Calculated properties

When unstrained CuGaS2 (chalcopyrite, I-42d) is measured, the band gap is 2.43 eV (300 K). With r2SCAN meta-GGA, we obtain for chalcopyrite CuGaS₂ [I-42d] (ε_[110] = -3%, uniaxial) a calculated band gap of 1.31 eV.

With r2SCAN meta-GGA, we obtain for rhombohedral GaPTe₂ [R-3m] a DOS near EF (about ±0.2 eV) of 0.239 states/eV per atom and an average electron speed at the Fermi level of 5.807 10⁵ m/s.

With PET-MAD-S 1.6 (machine-learned potential), we obtain for cubic intermetallic ZrIrPdAl [F-43m] a heat of formation of -0.89 eV per atom.

Calculations on monoclinic Nb₂CrCN₂ [Pm] with optPBE-vdW yield a cell volume per atom of 10.3 Å^3/atom.

Calculations on TaRuRhGa [F-43m] (on the lattice of ZrRuRhGa) with HSE06 hybrid DFT yield a lowest zone-centre optic mode frequency (negative when imaginary) of 121.2 cm⁻¹.

Calculations on tetragonal HfAsP [P4/nmm] with r2SCAN meta-GGA yield a ρ0 × λ (∥ c) of 50.47 10⁻¹⁶ Ω m².

Calculations on RuGe [Pm-3m] with r2SCAN meta-GGA (remark: without LO-TO splitting) yield a highest phonon wavenumber at q = 0 (without LO–TO splitting) of 159 cm⁻¹.

Calculations on Ir2Cu3Al3 [P-62m] with r2SCAN meta-GGA yield a calculated band gap of 0.00 eV.

With MACE-MPA-0 (machine-learned potential), we obtain for RbScGeCl6 [P312] (-0.75% biaxial strain in the (10-10) plane) (remark: without LO-TO splitting) a highest phonon wavenumber at q = 0 (without LO–TO splitting) of 282 cm⁻¹.

Calculations on orthorhombic ZrGe (zirconium germanide) [Cmcm] ((001) plane strained biaxially by +1.5%) with PET-OMAD-S (machine-learned potential) yield a lowest zone-centre optic mode frequency (negative when imaginary) of 96.35 cm⁻¹.

With GGA-PBEsol, we obtain for Cs2MgIBr3 [Immm] an electron effective mass m* of 0.37 mₑ.

With r2SCAN meta-GGA, we obtain for tetragonal intermetallic HfZn [P4/nmm] a DOS near EF (about ±0.2 eV) of 0.611 states/eV per atom and an average electron speed at the Fermi level of 3.795 10⁵ m/s.

With HSE06 hybrid DFT, we obtain for triclinic CuHg₂GaTe₃S [P1] a calculated band gap of 0.57 eV.

Calculations on HfTiMoAu [P4mm] with MACE-MPA-0 (machine-learned potential) (remark: without LO-TO splitting) yield a highest phonon wavenumber at q = 0 (without LO–TO splitting) of 210 cm⁻¹.

Calculations on monoclinic MoTlOCl₄ [C2] ((100) plane strained biaxially by +0.75%) with optB86b-vdW+U yield a maximum site-projected spin moment of 0.935 Bohr magnetons.

Calculations on trigonal RuTeF [P3m1] with rVV10 yield an incompressibility of 53 GPa.